Calculated properties

Within RPBE against the same mixture relaxed again, Ti6SnN3 in Cmcm, no. 63 (compare: mixture) is found to have a RPBE energy relative to the mixture of competing phases of 36 meV/atom.
Within RPBE against the same mixture relaxed again, TaRu4Al3 in Im-3m, no. 229 (compare: mixture) is found to have a RPBE energy relative to the mixture of competing phases of 23 meV/atom.